Computed values

## orthorhombic Mo2Pb3Sb (No. 42), constrained to the Mo2Sn3Sb lattice
PET-OMat-S (machine-learned potential) results
remark: without LO-TO splitting
maximum zone-center phonon frequency (no LO-TO splitting): 216 cm⁻¹

## hexagonal Mg2IrAl3 (No. 194)
PET-OMat-S (machine-learned potential) results
remark: without LO-TO splitting
maximum zone-center phonon frequency (no LO-TO splitting): 477 cm⁻¹

## tetragonal MgTiGa2 (No. 123)
DFT-HSE06 results
remark: without LO-TO splitting
maximum zone-center phonon frequency (no LO-TO splitting): 328 cm⁻¹

## orthorhombic GaAl2As3 (No. 20)
DFT-r2SCAN results
remark: without LO-TO splitting
maximum zone-center phonon frequency (no LO-TO splitting): 387 cm⁻¹

## monoclinic Ag3CuIn2 (No. 6), shear strain of +1.5% between the [001] and [010] directions
PET-OMat-S (machine-learned potential) results
remark: without LO-TO splitting
maximum zone-center phonon frequency (no LO-TO splitting): 162 cm⁻¹

## BaSiF6 (R-3m), +1% uniaxial strain along [0001]
DFT-HSE06 results
remark: without LO-TO splitting
maximum zone-center phonon frequency (no LO-TO splitting): 718 cm⁻¹

## orthorhombic ScHf4Ti (No. 38), +2.4% isotropic strain within the (100) plane
DFT-PBEsol results
remark: without LO-TO splitting
maximum zone-center phonon frequency (no LO-TO splitting): 215 cm⁻¹

## pyrite-type SnO2
PET-OMAD-S (machine-learned potential) results
remark: without LO-TO splitting
maximum zone-center phonon frequency (no LO-TO splitting): 625 cm⁻¹
experimental value: SnO2 (rutile, P42/mnm): highest zone-centre phonon = 776 cm⁻¹ (single crystal, B2g, Raman)